{"compound": "RbCdYF6", "space_group": "P312", "method": "r²SCAN", "remark": "doubtful: two programs disagree under PBEsol", "lattice constant c [angstrom]": 5.741}
{"compound": "In3Se2S2", "space_group": "C2/m, No. 12", "method": "r²SCAN+D3(BJ)", "volume per atom [Å^3/atom]": 23.5}